DFT results

At the DFT (r2SCAN) level, AlCaLaO₄ in I4mm shows a volume of 12 Å³ per atom.

According to PBE+D3(BJ), Hf₂Se₆Ti in R3̄ has a volume of 23 Å³ per atom.